Simulation summary

1. La2MgO4 (Cmce, #64): HSE06 with spin-orbit coupling where it matters, at 300 K m*_DOS,h (HSE06) 3.16 m0
2. ordered Ga0.5Al0.5P (P-4m2, #115): hybrid DFT (HSE06) m*_DOS,h (HSE06) 0.96 m0, valence-band N_v*K* at the HSE06 level 2.1, HSE06 hole effective mass along the lightest direction 0.57 m0, largest eigenvalue of the HSE06 hole effective mass tensor 0.62 m0, min[E_VB1(k) − E_VB2(k)] for the top two valence bands near the VBM (HSE06) 0.02 eV, assured N_v*K* for holes (HSE06) 2.1
3. Rb4BeP2 (R-3m, #166): HSE06 with spin-orbit coupling where it matters, at 300 K m*_DOS,h (HSE06) 5.19 m0
4. Ba2ZnAs2 (Ibam, #72): HSE06 with spin-orbit coupling where it matters, at 300 K m*_DOS,h (HSE06) 1.55 m0
5. Ca7SnN6 (Ibam): hybrid DFT (HSE06) m*_DOS,h (HSE06) 6.15 m0, valence-band N_v*K* at the HSE06 level 2.7, HSE06 hole effective mass along the lightest direction 2.10 m0, largest eigenvalue of the HSE06 hole effective mass tensor 14.49 m0, min[E_VB1(k) − E_VB2(k)] for the top two valence bands near the VBM (HSE06) 0.00 eV, assured N_v*K* for holes (HSE06) 2.7
6. Cu2MgGeTe4 (I-42m, #121), carriers: holes: HSE06 with spin-orbit coupling where it matters, at 300 K m*_DOS,h (HSE06) 0.58 m0
7. SrCa2CdO4 (Cmmm): HSE06 with spin-orbit coupling where it matters, at 300 K m*_DOS,h (HSE06) 3.70 m0